First-principles data

crystal, space group, functional, result
cesium arsenate, No. 173, DFT (PBEsol), GH 2.45 GPa; Young's modulus E in the Hill approximation 6.53 GPa; stiffness matrix element C11 7.12 GPa; stiffness matrix element C12 5.01 GPa; stiffness matrix element C13 6.66 GPa
TaNbWCu, No. 99, SevenNet-0 (machine-learned potential), GH 25.25 GPa; Young's modulus E in the Hill approximation 72.49 GPa; stiffness matrix element C11 223.5 GPa; stiffness matrix element C12 183.4 GPa; stiffness matrix element C13 173.3 GPa; stiffness matrix element C33 189.5 GPa
GaAl₃As₃Bi, No. 160, DFT (PBEsol), GH 34.09 GPa; Young's modulus E in the Hill approximation 86.46 GPa; stiffness matrix element C11 113.8 GPa; stiffness matrix element C12 39.46 GPa; stiffness matrix element C13 33.38 GPa
In₂Al₃P₂Sb₃, No. 160, DFT (PBEsol), GH 27.73 GPa; Young's modulus E in the Hill approximation 71.56 GPa; stiffness matrix element C11 96.71 GPa; stiffness matrix element C12 39.27 GPa; stiffness matrix element C13 32.31 GPa; stiffness matrix element C33 110.9 GPa
Bi₂Sb₂S₂Te₃Se, No. 8, rVV10, GH 19.65 GPa; Young's modulus E in the Hill approximation 49.60 GPa; highest phonon frequency at q = 0 for the cell used in the calculation 215.0 cm^-1; formation energy referenced to the C2/m phases of BiSbSTe₂ and BiSbSSe₂ 11.41 meV/atom; Poisson's ratio (Voigt–Reuss–Hill average) 0.262
CoNi₃S₄, No. 215, MACE-MPA-0 (machine-learned potential), GH 24.12 GPa; Young's modulus E in the Hill approximation 63.01 GPa; stiffness matrix element C11 102.9 GPa; stiffness matrix element C12 29.74 GPa; stiffness matrix element C44 18.14 GPa; Poisson's ratio (Voigt–Reuss–Hill average) 0.306
CdHg2ZnSTe3, Amm2, Stillinger-Weber (force field), GH 16.52 GPa; Young's modulus E in the Hill approximation 44.55 GPa; highest phonon frequency at q = 0 for the cell used in the calculation 380.7 cm^-1; formation energy referenced to the Amm2 phases of Cd₃ZnSTe₃ and Hg₃ZnSTe₃ 3.774 meV/atom; Poisson's ratio (Voigt–Reuss–Hill average) 0.348; polycrystalline longitudinal sound velocity 3.201 km/s
Nb₄AlSiC₂, No. 187, MACE-MPA-0 (machine-learned potential), GH 88.69 GPa; Young's modulus E in the Hill approximation 227.4 GPa; stiffness matrix element C11 274.8 GPa; stiffness matrix element C12 120.0 GPa; stiffness matrix element C13 127.6 GPa; stiffness matrix element C33 263.0 GPa
Cs₂Rb₃AgO₂Te, No. 25, DFT (PBEsol), GH 8.65 GPa; Young's modulus E in the Hill approximation 22.82 GPa; highest phonon frequency at q = 0 for the cell used in the calculation 526.8 cm^-1; formation energy referenced to the P4/mmm phases of Cs₅AgO₂Te and Rb₅AgO₂Te 2.714 meV/atom; Poisson's ratio (Voigt–Reuss–Hill average) 0.318; polycrystalline longitudinal sound velocity 2.794 km/s
CaAg₃Ge, No. 99, PET-OMat-S (machine-learned potential), GH 17.43 GPa; Young's modulus E in the Hill approximation 47.54 GPa; stiffness matrix element C11 66.08 GPa; stiffness matrix element C12 44.99 GPa; stiffness matrix element C13 57.78 GPa; stiffness matrix element C33 93.20 GPa
WAg2Cu, P4/mmm, DFT (PBEsol), GH 55.36 GPa; Young's modulus E in the Hill approximation 150.4 GPa; stiffness matrix element C11 321.1 GPa; stiffness matrix element C12 101.4 GPa; stiffness matrix element C13 141.3 GPa; stiffness matrix element C33 208.2 GPa
Lu₃AgO₆, No. 2, DFT (PBEsol), GH 70.87 GPa; Young's modulus E in the Hill approximation 185.2 GPa; Poisson's ratio (Voigt–Reuss–Hill average) 0.307; polycrystalline longitudinal sound velocity 5.150 km/s; transverse wave speed cT in a polycrystalline solid 2.719 km/s